Calculated properties

clean GaAs(110) surface after uptake of 13.3 H atoms/nm², reaction 1/2 H2(g) → H(surface), 1.35 nm² surface cell | r2SCAN+rVV10 (remark: this method missed its lab check on metals; a rebuilt layer, which a real surface needn't reach) | mean energy of reaction for building up this coverage from zero: 0.01 eV | mean ΔE_rxn from 11.8 nm⁻² up to this coverage: 0.29 eV
a-SiO2, surface OH number density = 4.1 per nm², etch step (*O)2Si(OH)2 + H2O(g) → (*O)Si(OH)3 + *OH (H2O breaking the Si-O back bond), at one SiO₄ unit with initial-state Si–O distances of 1.60, 1.63, 1.64 and 1.64 Å, lateral cell area 1.45 nm² | ωB97M-V//r2SCAN+rVV10 with a CCSD(T) cluster correction (remark: r2SCAN+rVV10 missed its lab check on barriers; a higher saddle may lie on the way; one patch of a glass that a learned potential made; one site of one small amorphous model; the surface is metastable, as it has a lower form) | Eb,rev: 1.09 eV
interstitial H in amorphous In-Mg-O with an In/Mg atomic ratio of 5/1, 145-atom model no. 4 | DD-PBE0 (remark: a learned potential made the glass; the activation energy is too high, to judge by measurements on In-Ga-Zn oxides) | long-range migration enthalpy Em from the ground-state site, q = +1: 1.10 eV
germanium-I, substitutional copper, at the measured lattice, charge -1, spin 1, about C3v symmetry, nucleus: Ge with 1 Cu at 2.35 Å and 3 Ge at 2.44 to 2.46 Å, 2.35 Å from the atom with the most spin, mean of 3 alike | PBEsol on HSE06 geometries (remark: the ground state is unsure; probably depends on the cell's size; sensitive to the k-mesh; the isotropic part lacks core polarization) | isotropic ⁷³Ge hyperfine constant: -22.0 MHz | b(⁷³Ge) (hyperfine tensor with A∥ = a + 2b): -2.96 MHz
glassy Ga2O3, O atom (bonded to 3 Ga; 3.10 Å from the defect) at interstitial H (charge +1; as a hydroxyl; nearest metals Ga at 2.4 Å, Ga at 2.5 Å, Ga at 3.0 Å, Ga at 3.1 Å and Ga at 3.2 Å) | HSE06 on r2SCAN geometries (remark: such values missed their lab check; a learned potential made the glass) | C_Q (e²qQ/h) of ¹⁷O: 4.51 MHz
hydroxylated wurtzite ZnO(0001) (5.6 bridging OH nm⁻²), reaction O-H* + SiH(NMe2)3 → O-SiH(NMe2)2* + HNMe2 (first ligand exchange), 1.08 nm² surface cell | r2SCAN+rVV10 (remark: this method missed its lab check on barriers; a higher saddle may lie on the way; a more strongly bound state lies off this path; the polar slab has an unscreened field) | surface reaction barrier from the adsorbed reactant, E_act: 0.81 eV
additional O atom in a-Ti42C17N41, mean of the supercells, without zero-point correction | DFT (r2SCAN) (remark: not checked against measurements; an unconverged hop may be higher; a cell of the glass isn't fully settled; the settled glass's own saddles weren't calculated, which makes the barrier unsure; for H in metallic glasses such barriers are mostly above the measured ones; a learned potential made the glass) | activation energy Qp for permeation from gaseous triplet O2 on a per-atom basis: -0.73 eV
amorphous In-Ga-Zn oxide (In:Ga:Zn = 10:1:1), In atom (with a share of the trapped electrons; neighbours O at 2.15, 2.16, 2.26 and 2.28 Å; nearest metal In at 3.10 Å; 4.09 Å from the defect) at interstitial H (charge -1; as a hydroxyl; nearest metals In at 2.7 Å, In at 2.8 Å, Zn at 2.9 Å, In at 3.2 Å and In at 3.3 Å) | HSE06 ΔSCF on r2SCAN geometries (remark: not checked against measurements; a learned potential made the glass; it may ionize in a larger cell; metals trap two of the electrons, and in HSE06 such forms are almost never as stable as charge +1; without the cell's charged background, about 0.2 eV higher per unit of positive charge) | In 3d chemical shift in binding energy, referenced to the average of all In sites in the defect-free film: -0.17 eV
gaseous CBr3I, name: tribromoiodomethane | binary-encounter-Bethe (BEB) theory on G0W0 levels//ωB97X-D3(BJ) (remark: not checked against measurements) | electron-impact total ionization cross section (TICS) at 70 eV: 19.9 Å² | electron-impact total ionization cross section (TICS) at 100 eV: 18.5 Å² | electron-impact total ionization cross section (TICS) at 200 eV: 13.7 Å² | electron-impact total ionization cross section (TICS) at 500 eV: 7.61 Å² | electron-impact total ionization cross section (TICS) at 1000 eV: 4.51 Å²
underdense amorphous InGaZnO4 of density 4.75 g/cm³, O atom (bonded to 1 In, 1 Ga and 1 Zn; 3.28 Å from the defect) at an O vacancy holding two H (charge 0; as two H on metals; the missing O was bonded to 2 In, 1 Ga and 1 Zn; nearest metals In at 2.0 Å, Ga at 2.3 Å, Zn at 2.6 Å, In at 2.6 Å and Zn at 3.5 Å) | LAK on r2SCAN geometries (remark: such values missed their lab check; a learned potential made the glass; includes a lasting rearrangement of the glass) | C_Q (e²qQ/h) of ¹⁷O: 5.28 MHz
θ-alumina [C2/m], interstitial platinum diffusion, path: the lowest for long-range travel along one line, charge +2 | DFT (r2SCAN) (remark: a rival form or path lies close; it may have changed its form; not checked against measurements) | activation energy for migration under -2% biaxial strain in the (001) plane: 0.818 eV
the reaction Rh(CH2CHCH2)(CO)2* → Rh(CO)2* + CH2CHCH2* on Rh(100) | RPBE//rev-vdW-DF2 (remark: it probably has a faster way to split) | activation energy from the adsorbed reactant: 0.14 eV | ETS relative to the gas-phase reactant: -1.58 eV
the reaction SiH3N(CH3)2* → SiH2N(CH3)2* + H* on Si-terminated IrSi(011) (axes b < a < c) precovered with 19.1 Ir per nm², 1.57 nm² cell | r2SCAN+rVV10//rev-vdW-DF2 (remark: the same calculation in rev-vdW-DF2 missed its lab check on clean surfaces' barriers; the saddle is mainly another motion than the bond's breaking; the clean surface's value is doubtful) | transition-state destabilization relative to the clean surface, both energies referenced to the gas (positive = less stable): -0.07 eV
gaseous NbI4, name: niobium tetraiodide | G0W0@ωB97X-D3(BJ)//ωB97X-D3(BJ) (remark: not checked against measurements) | binding energy of occupied level 7, counted from the highest, with levels of like energy grouped: 11.3 eV | binding energy of occupied level 8, counted from the highest, with levels of like energy grouped: 11.5 eV | binding energy of occupied level 9, counted from the highest, with levels of like energy grouped: 12.0 eV | binding energy of occupied level 10, counted from the highest, with levels of like energy grouped: 20.9 eV | binding energy of occupied level 11, counted from the highest, with levels of like energy grouped: 21.3 eV
TiTaN2 [I41/amd], interstitial F, another low site, F next to 2 Ti and 1 Ta and 4 N, host N displaced off the lattice sites, 0.78 Å from the nearest ideal N site | RPBE on rescaled r2SCAN geometries (remark: not checked against measurements; the real crystal is probably full of vacancies, unlike this ideal one) | site energy relative to the r2SCAN ground-state site (F with 1 Ti, 2 Ta, 4 N neighbours, host N off lattice sites), no zero-point correction: -0.02 eV
zincblende indium phosphide [F-43m], indium antisite on the phosphorus site, charge +3, spin 1/2, about Cs symmetry, nucleus: In with 4 P at 2.54 to 2.58 Å, 6.51 Å from the atom with the most spin, mean of 2 alike | hybrid DFT (HSE06) (remark: this charge is never the stable one; the isotropic part lacks core polarization) | ¹¹⁵In isotropic hyperfine constant: 18.4 MHz | anisotropic ¹¹⁵In hyperfine interaction constant b (A∥ = a + 2b): 2.49 MHz